Calculated properties

Mg$_{6}$SiSnGe (No. 44) by PBEsol -> formation energy per atom -0.21 eV/atom
Zr$_{4}$CrN$_{5}$ (No. 71), (0 1 0)-oriented surface, 4.5 Å thick layer by HSE06 -> net spin moment 0.23 μB per atom
MgScGaO$_{4}$ (No. 160) by PBEsol -> θ$_{D}$^el 595.5 K
α-ZrSi (No. 62) by PBE -> formation energy per atom -0.94 eV/atom; vs experiment: formation enthalpy -37 kcal/mol (FeB type, 298 K)
ScInAlN3 (P3m1), neutral H interstitial, 24-atom cell by revPBE -> theoretical maximum gap around the Fermi energy 1.702 eV, theoretical HOMO-LUMO gap 0.000 eV
HfWC (No. 156), (11-20)-oriented surface, 7.7 Å thick layer by r2SCAN -> work function φ 3.46 eV
TiO (P-62m), (10-10) surface, 11.4 Å film by PBE+rVV10L+U -> near-Fermi-level density of states (DOS, window half-width ≈ 0.2 eV) 0.357 states/eV per atom
ScGe2SbTe5 (P3m1), neutral Ge vacancy (site 2 of 2), 36-atom cell, from the pure elements by rVV10 (remark: doubtful: it includes the strain energy of another functional's geometry) -> defect formation enthalpy ΔH$_{f}$ 0.40 eV
Co$_{2}$Cu$_{3}$ (No. 71) by MACE-MPA-0 (machine-learned potential) -> incompressibility 146 GPa
Ga2Al3Sb5 (C2), (100) surface, 19.4 Å film by PBEsol -> specific surface energy 0.83 J/m²
Pb$_{6}$S$_{5}$Se (No. 12), (0 1 0)-oriented surface, 12.6 Å thick layer by PBE (remark: doubtful: it includes the strain energy of another functional's geometry) -> specific surface energy 0.40 J/m²
antifluorite K₂PtCl₆ by GW (G0W0 from PBE) -> theoretical band gap 4.01 eV
PbSnTe$_{2}$ (No. 166), neutral Sn on the Pb site (Sn$_{Pb}$), 28-atom supercell by PBEsol -> average outward breathing displacement of the defect's nearest neighbours -0.051 Å, greatest distance moved by any host atom 0.053 Å
HfWSn2Si4O16 (P-4m2) by rev-vdW-DF2 -> near-Fermi-level density of states (DOS, window half-width ≈ 0.4 eV) 0.209 states/eV per atom
TaSbNbVO$_{10}$ (No. 6) by PET-MAD-S 1.6 (machine-learned potential) -> highest Γ-point phonon frequency of the simulation cell 980.0 cm⁻¹
In$_{2}$AlAs$_{2}$Sb (No. 44), (0 1 0)-oriented surface, 8.6 Å thick layer by HSE06@PBE -> theoretical E$_{g}$ (direct) 1.261 eV